Computed values

We ran WC on Ag2InSn [P4/mmm] and found that its density of states within about 0.2 eV of the Fermi level is 0.327 states/eV per atom and its mean Fermi velocity is 11.57 10⁵ m/s.
We ran MACE-MPA-0 (machine-learned potential) on ordered Ta1.5Nb1.5Zn2 [Amm2] and found that its lowest optical phonon at the zone centre (negative if imaginary) is 47.25 cm⁻¹.
When VMoN2 [P-3m1] is calculated with DFT-r2SCAN, the volume is 9.3 Å³ per atom.
We ran DFT-PBEsol on CrNbN2 [R-3m] (at a pressure of 10 GPa) and found that its change in volume is -3.098 %.
We ran DFT-r2SCAN on Sn2Te2SeS [Pm] and found that its formation energy is -0.24 eV per atom.
We ran PBEsol+D3(BJ) on ordered AlP0.5As0.5 [P3m1] (+2.4% isotropic strain within the (0001) plane) and found that its volume is 21.8 Å³ per atom.
When TiCrAlC [P3m1] is calculated with DFT-PBEsol, the density of states within about 0.4 eV of the Fermi level is 0.616 states/eV per atom.
When InAlAsSb [P3m1] (+1.5% biaxial strain in the (10-10) plane, other dimensions held) is calculated with DFT-HSE06 (remark: doubtful: the step to a band edge, which was taken from another method's bands, may not hold here), the calculated smallest direct gap is 0.486 eV.